Calculated properties

Compound; Case; Functional; Remark; Height of the -1/-2 charge-state transition level above the valence band maximum of monoclinic HfO2 [eV]; E_C(m-HfO2) − E(-1/-2) [eV]; Thermodynamic transition level ε(-1/-2) relative to the valence band maximum of amorphous SiO2 [eV]; E_CBM(a-SiO2) − ε(-1/-2) [eV]
O interstitial defect in the vicinity of the monoclinic HfO2(001)/a-SiO2 interface; d = 0.1 Å from interface 2 into a-SiO2, bonding: 2 Si (q = 0), 2 Si (q = -2); HSE06; "one site in one model; a metastable level; includes a wider rearrangement of the stack; the defect moves or rebonds away from this site; its depth differs with its charge; this method missed its lab check"; 0.21; 5.47; 0.82; 6.66